Computed values

Task: estimate the r2SCAN result for the neutral titanium vacancy ($\mathrm{V_{Ti}}$) in Pd$_4$Ti in I4/m (30 atoms/cell).
Answer: mean radial displacement of the defect's first coordination shell (positive outward) 0.002 angstrom and max. displacement of host atoms 0.034 angstrom

Task: estimate the HSE03 result for the (001) surface of Ba2MnO4 in I4/mmm (13.1 Å film) (remark: not the ground state).
Answer: VBM depth below vacuum 3.7 eV

Q: What does r²SCAN+SOC give for the (100) surface of YZrGe in P4/nmm (12.4 Å film)?
A: The electronic DOS in a window of about ±0.2 eV centered on the Fermi energy is 0.933 states/eV per atom.

Task: estimate the PET-OMat-S+D3(BJ) (machine-learned potential) result for ordered Hf$_{0.8}$Ti$_{0.2}$Zn in P4/mmm.
Answer: ΔH$_f$ -0.2 eV/atom

Task: estimate the r2SCAN result for a (0001)-oriented Co$_2$GaGe$_2$ surface in P$\bar{3}$m1 (14.1 Å thick film).
Answer: surface energy γ 1.2 J/m²

Q: What does r2SCAN give for lead replacing tin ($\mathrm{Pb_{Sn}}$) in Au$_2$BaSn in P6$_3$/mmc (sublattice concentration 1/8)?
A: The a-axis lattice constant is 4.797 angstrom, the lattice parameter c is 11.27 angstrom, the average distance from the dopant site to its 6 nearest neighbors is 2.951 angstrom and the volume change per atom is 0.636 %.

Q: What does r²SCAN+D3(BJ) give for the neutral selenium vacancy ($\mathrm{V_{Se}}$) (site 1 of 5) in Se$_5$SnTe$_5$Zr$_4$ in P3m1 (45 atoms/cell)?
A: The mean radial displacement of the defect's first coordination shell (positive outward) is 0.347 angstrom and the max. displacement of host atoms is 0.360 angstrom.

Task: estimate the r2SCAN result for the neutral tin vacancy ($\mathrm{V_{Sn}}$) (site 1 of 3) in AgAu$_3$La$_2$Sn$_4$ in P$\bar{4}$m2 (30-atom simulation cell, with respect to the elemental phases).
Answer: formation enthalpy 0.7 eV

Q: What does BEEF-vdW give for a (10$\bar{1}$0)-oriented Mg$_3$PtRu$_2$Sn$_3$ surface in P$\bar{6}$2m (6.5 Å thick film)?
A: The WF is 4.5 eV.

Q: What does PBEsol give for Ba2MgF6 in P-3m1?
A: The V/N is 14 Å3/atom.

Task: estimate the rev-vdW-DF2 result for Bi substituting for Se (site 4 of 4) in Pt4SSe4Te3 in P1 (1 in 8) (remark: doubtful: the average over energy may be far from the value at the Fermi level itself, and can even change the other way).
Answer: electronic DOS in a window of about ±0.4 eV centered on the Fermi energy 0.347 states/eV per atom

Q: What does r2SCAN give for Pu2Ni2Sn in P4/mbm (remark: not the ground state)?
A: The V/N is 20 Å3/atom.

Task: estimate the r²SCAN+SOC result for the neutral iridium vacancy ($\mathrm{V_{Ir}}$) in Ir$_2$Mg$_3$RhSn$_3$ in P$\bar{6}$2m (27-atom simulation cell, with respect to the elemental phases) (remark: doubtful: it includes the strain energy of another functional's geometry).
Answer: formation enthalpy 1.4 eV

Q: What does r2SCAN give for a (010)-oriented Hf$_6$In$_5$Sb surface in Cmmm (19.8 Å thick film)?
A: The electronic DOS in a window of about ±0.2 eV centered on the Fermi energy is 0.575 states/eV per atom.

Q: What does r2SCAN give for CdSeO4 in Pmn21?
A: The V/N is 14 Å3/atom.

Task: estimate the r2SCAN result for a (010)-oriented InSb$_2$Zr surface in Amm2 (5.9 Å thick film).
Answer: WF 4.2 eV

Task: estimate the PBEsol result for tin replacing silicon ($\mathrm{Sn_{Si}}$) in NiP$_2$Si in P3m1 (25% Sn doping).
Answer: electronic DOS in a window of about ±0.4 eV centered on the Fermi energy 0.370 states/eV per atom

Q: What does HSE06 give for a (100)-oriented Al$_3$Ti$_2$ surface in I4/mmm (5.6 Å thick film)?
A: The electronic DOS in a window of about ±0.2 eV centered on the Fermi energy is 0.550 states/eV per atom.

Q: What does PBEsol give for a (100)-oriented CeOsSi$_3$ surface in I4mm (8.3 Å thick film)?
A: The WF is 4.3 eV.

Q: What does OFR2 give for a neutral Ar interstitial in RbGeO6I in P312 (27-atom cell, from the pure elements) (remark: doubtful: it includes the strain energy of another functional's geometry)?
A: The formation enthalpy is 0.9 eV.

Q: What does r2SCAN give for a (100)-oriented OSc$_2$Zr surface in Cmmm (4.8 Å thick film)?
A: The surface energy γ is 1.3 J/m².

Task: estimate the HSE06 result for a (100)-oriented ordered CdS$_{0.25}$Se$_{0.5}$Te$_{0.25}$ surface in I$\bar{4}$2m (9.2 Å thick film) (remark: doubtful: the cell's symmetry or starting geometry may have kept it from a lower structure).
Answer: VBM depth below vacuum 4.9 eV

Q: What does MACE-MPA-0 (machine-learned potential) give for La$_4$O$_{10}$PbSn in P2/m?
A: The bulk modulus B$_0$ is 132 GPa.

Task: estimate the PBEsol result for Zn substituting for Fe (next to 6 Al and 2 Ga) in Fe4GaAl3 in Pmmm (25% Zn).
Answer: electronic DOS in a window of about ±0.4 eV centered on the Fermi energy 0.900 states/eV per atom, M$_{tot}$ per cell 0.000 μ_B, largest atomic spin magnetic moment 0.000 μ_B and electron spin polarization in an energy window around E$_F$ -3.01 %

Task: estimate the HSE06 result for antimony replacing palladium ($\mathrm{Sb_{Pd}}$) in B2 CuPd in Pm$\bar{3}$m (sublattice concentration 1/16).
Answer: substitution energy E$_{sub}$ -0.8 eV

Q: What does r²SCAN+D3(BJ) give for a (11$\bar{2}$0)-oriented aluminium diboride surface in P6/mmm (9.0 Å thick film) (remark: doubtful: it includes the strain energy of another functional's geometry)?
A: The surface energy γ is 2.5 J/m².

Q: What does HSE06 give for the neutral arsenic vacancy ($\mathrm{V_{As}}$) (site 1 of 2) in As$_4$GeS$_3$Y$_8$ in R$\bar{3}$m (32 atoms/cell)?
A: The electronic DOS in a window of about ±0.4 eV centered on the Fermi energy is 0.256 states/eV per atom.

Q: What does r²SCAN+rVV10 give for nickel replacing zinc ($\mathrm{Ni_{Zn}}$) in N$_3$ZnZr$_4$ in P6$_3$/mmc (sublattice concentration 1/6)?
A: The substitution energy E$_{sub}$ is 0.8 eV.

Q: What does r2SCAN give for ordered Cd$_{0.8}$Zn$_{0.2}$S in I$\bar{4}$?
A: The directional harmonic mean hole mass ⟨1/m$_h$*⟩⁻¹ is 0.359 m_0.

Q: What does HSE06 give for a (110)-oriented As$_4$Sc$_5$Se surface in I4/m (6.0 Å thick film) (remark: doubtful: it includes the strain energy of another functional's geometry)?
A: The surface energy γ is 1.2 J/m².

Task: estimate the rVV10 result for a neutral bismuth antisite on the selenium site ($\mathrm{Bi_{Se}}$) (6-fold site) in ordered BiSbSe$_{1.5}$Te$_{1.5}$ in C2/m (30 atoms/cell).
Answer: computed gap between the highest occupied and lowest unoccupied levels 0.000 eV

Task: estimate the r2SCAN result for the neutral gallium vacancy ($\mathrm{V_{Ga}}$) (14-fold site) in Co$_5$Ga$_6$Mn in Immm (24 atoms/cell) (remark: doubtful).
Answer: electronic DOS in a window of about ±0.4 eV centered on the Fermi energy 0.478 states/eV per atom, electron spin polarization in an energy window around E$_F$ -0.83 %, M$_{tot}$ per cell 9.939 μ_B and largest atomic spin magnetic moment 3.627 μ_B